Calculated properties

Within PET-OMat-S (machine-learned potential), Cs2Al2P2S (No. 12) (+1% biaxial strain in the (001) plane) is found to have an atomic volume of 29.0 Å^3/atom.
Sn3ZnO4 (No. 38) (-3% biaxial strain in the (001) plane) was studied in HSE06+D3, where its computed electronic band gap equals 0.99 eV.
Mg2La2Pd (No. 139) (on the lattice of Mg2Sc2Pd) was studied in SCAN (remark: doubtful), where its DOS within ~0.2 eV of E_F equals 0.740 states/eV per atom.
Ruddlesden-Popper Sr2TiO4 (No. 139) was studied in MACE-MPA-0 (machine-learned potential), where its formation enthalpy equals -3.19 eV/atom. Measurements on Sr2TiO4 (I4/mmm) find a formation enthalpy of -2309.2 kJ/mol, or -3.419 eV/atom (298 K).